1. 2H-copper scandium oxide: GGA-PBEsol (remark: doubtful) mh* (harmonic average over directions) 1.842 m_e
2. InAl₃As₂P₂ in Amm2, 1:1 superlattice: GGA-PBEsol mh* (harmonic average over directions) 0.246 m_e
3. Sn2Ge2SSeTe2 in Pm, 2 + 2 superlattice: r2SCAN+rVV10 mh* (harmonic average over directions) 0.212 m_e
4. CsLaHf₂O₆ in Amm2: GGA-PBE (remark: doubtful) mh* (harmonic average over directions) 1.487 m_e
5. ScTlSeS in P21/m, 2 + 2 superlattice: GGA-PBEsol mh* (harmonic average over directions) 0.251 m_e
6. Zn2SeS in P3m1, 2 + 2 superlattice: AM05 mh* (harmonic average over directions) 0.340 m_e
7. Sc₂GaN₃ in Immm: GGA-PBE mh* (harmonic average over directions) 0.430 m_e
8. ordered Mo₀.₅W₀.₅O₃ in Fm3̄m, 1:1 superlattice: GGA-PBE (remark: doubtful: the gap is so narrow that the bands may be inverted) mh* (harmonic average over directions) 1.740 m_e
9. CaCl2-type calcium bromide in Pnnm: r²SCAN (remark: doubtful) mh* (harmonic average over directions) 1.266 m_e
10. InGa2AlP4 in Pm: GGA-PBE mh* (harmonic average over directions) 0.240 m_e
11. GaAlAsP in Pm, 3 + 3 superlattice: GLLB-SC mh* (harmonic average over directions) 0.308 m_e
12. low-cristobalite aluminium phosphate in C222₁: r²SCAN mh* (harmonic average over directions) 2.323 m_e
13. ScInGaAlO6 in R3, 2 + 2 superlattice: GGA-PBE (remark: doubtful) mh* (harmonic average over directions) 5.369 m_e
14. ScGaAlBP₄ in P1, 2:2 superlattice: GGA-PBE mh* (harmonic average over directions) 0.753 m_e
15. Sn₂Ge₂SSe₃ in Pm, 2:2 superlattice: TASK mh* (harmonic average over directions) 0.363 m_e
16. cubic perovskite AlLaO₃: GGA-PBEsol (remark: doubtful) mh* (harmonic average over directions) 0.891 m_e